## In2O3 in the amorphous phase, In atom (with a share of the trapped electrons; neighbours O at 2.16, 2.19, 2.24, 2.28 and 2.30 Å; nearest metal In at 3.06 Å; 2.09 Å from the defect) at an O vacancy with one H 2.8 Å away (charge -1; as H on metal; the missing O was bonded to 4 In; the metals nearest to the vacant site are In at 1.8 Å, In at 2.1 Å, In at 2.1 Å, In at 2.6 Å and In at 3.7 Å)
HSE06 on r²SCAN geometries results
remark: such values missed their lab check, which had only other elements; a learned potential made the glass; it may ionize in a larger cell; metals trap two of the electrons, and in HSE06 such forms are almost never as stable as charge +1
¹¹⁵In NQCC (C_Q): 151 MHz
quadrupole asymmetry parameter η: 0.58

## amorphous In-Zn oxide (In:Zn = 2:1), In atom (bonded to 6 O at 2.11 to 2.32 Å), defect-free, quenched sample 4
LAK on r²SCAN geometries results
remark: such values missed their lab check, which had only other elements; a learned potential made the glass
¹¹⁵In NQCC (C_Q): -186 MHz

## a-In-Zn-O (cation ratio In:Zn = 5:1), In atom (bonded to 5 O at 2.10 to 2.23 Å), defect-free quenched configuration #3
r²SCAN with semicore states results
remark: such values missed their lab check, which had only other elements; a learned potential made the glass
¹¹⁵In NQCC (C_Q): 161 MHz

## amorphous In-Ga oxide (In:Ga = 2:1), In atom (bonded to 6 O; 2.68 Å from the defect) at interstitial H (charge -1; as a hydroxyl; nearest metals In at 2.5 Å, In at 2.7 Å, In at 2.7 Å, In at 2.7 Å and In at 2.8 Å)
r²SCAN results
remark: such values missed their lab check, which had only other elements; a learned potential made the glass; metals trap two of the electrons, and in HSE06 such forms are almost never as stable as charge +1; includes a lasting rearrangement of the glass
¹¹⁵In NQCC (C_Q): 199 MHz
quadrupole asymmetry parameter η: 0.47

## a-In–Ga–Zn–O with cation ratio In:Ga:Zn = 10:1:1, In atom (bonded to 5 O at 2.10 to 2.29 Å), defect-free quenched configuration #7
r²SCAN with semicore states results
remark: such values missed their lab check, which had only other elements; a learned potential made the glass
¹¹⁵In NQCC (C_Q): 185 MHz

## a-In–Ga–Zn–O with cation ratio In:Ga:Zn = 4:1:1, In atom (bonded to 5 O; 2.66 Å from the defect) at interstitial H (charge -1; as a hydroxyl; nearest metals Ga at 2.4 Å, In at 2.7 Å, In at 2.7 Å, In at 2.9 Å and In at 3.1 Å)
r²SCAN results
remark: such values missed their lab check, which had only other elements; a learned potential made the glass; metals trap two of the electrons, and in HSE06 such forms are almost never as stable as charge +1; includes a lasting rearrangement of the glass
¹¹⁵In NQCC (C_Q): 374 MHz
quadrupole asymmetry parameter η: 0.70

## a-In-Zn-O (cation ratio In:Zn = 1:2), In atom (neighbours O at 2.08, 2.12, 2.14 and 2.18 Å; H at 1.87 Å; nearest metal In at 3.10 Å; 1.87 Å from the defect) at an O vacancy holding two H (charge +2; as one H on metal and a hydroxyl; the missing O was bonded to 2 In and 2 Zn; nearest metals In at 2.1 Å, Zn at 2.1 Å, Zn at 2.4 Å, In at 2.8 Å and Zn at 3.0 Å)
LAK on r²SCAN geometries results
remark: such values missed their lab check, which had only other elements; a learned potential made the glass
¹¹⁵In NQCC (C_Q): 259 MHz
quadrupole asymmetry parameter η: 0.23

## a-In–Ga–Zn–O with cation ratio In:Ga:Zn = 3:2:1, In atom (bonded to 5 O; to 6 O without the defect; 2.07 Å from the defect) at an O vacancy (charge 0; the missing O was bonded to 4 In; nearest metals In at 1.7 Å, In at 2.1 Å, In at 2.1 Å, In at 2.3 Å and Ga at 3.3 Å)
r²SCAN results
remark: such values missed their lab check, which had only other elements; a learned potential made the glass
¹¹⁵In NQCC (C_Q): 240 MHz
quadrupole asymmetry parameter η: 0.73

## amorphous In-Ga oxide (In:Ga = 3:1), In atom (bonded to 6 O at 2.11 to 2.34 Å), defect-free, quenched sample 8
r²SCAN with semicore states results
remark: such values missed their lab check, which had only other elements; a learned potential made the glass
¹¹⁵In NQCC (C_Q): 207 MHz

## amorphous In-Ga oxide (In:Ga = 1:2), In atom (bonded to 5 O and 1 H; to 6 O without the defect; 1.99 Å from the defect) at an O vacancy holding one H (charge -1; as H on metal; the missing O was bonded to 3 In and 1 Ga; nearest metals Ga at 1.8 Å, In at 2.2 Å, In at 2.4 Å, In at 2.7 Å and Ga at 2.8 Å)
r²SCAN results
remark: such values missed their lab check, which had only other elements; a learned potential made the glass; metals trap two of the electrons, and in HSE06 such forms are almost never as stable as charge +1; includes a lasting rearrangement of the glass
¹¹⁵In NQCC (C_Q): 187 MHz
quadrupole asymmetry parameter η: 0.47